Computed values

r2SCAN run on orthorhombic Lu3 Si4 [#71] finished: formation energy = -0.7 eV/atom
r2SCAN run on tetragonal palladium(II) selenide [#84] finished: formation energy = -0.4 eV/atom
r2SCAN run on tetragonal Dy2 In1 Te1 [#123] finished: formation energy = -0.9 eV/atom
r2SCAN+rVV10 run on BaNpO4(OH)·H2O [P-1] finished: formation energy = -2.2 eV/atom
r2SCAN run on monoclinic Al1 N3 Si1 Sr1 [#9] finished: formation energy = -1.5 eV/atom
HSE06 run on tetragonal Ag1 In1 Te4 Zn2 [#121] finished: formation energy = -0.5 eV/atom
r2SCAN run on Ba2Ru3O10 [C2/m] finished: formation energy = -1.7 eV/atom
PBEsol run on cubic Ag1 Cu4 Zr1 [#216] finished: formation energy = -0.2 eV/atom
r2SCAN run on orthorhombic Fe10 O29 Sr10 [#47] finished: formation energy = -2.3 eV/atom
r2SCAN run on α-gallium(III) nitride finished: formation energy = -0.7 eV/atom; vs experimental value: formation enthalpy -37.7 kcal/mol (standard heat of formation extracted from N2 equilibrium pressure curve, equilibrium N2 pressure)
r2SCAN run on hexagonal Ge2 Ni1 Y3 Zn3 [#189] finished: formation energy = -0.7 eV/atom
r2SCAN run on Ca2Cu3AlGe4 [P-4m2] finished: formation energy = -0.4 eV/atom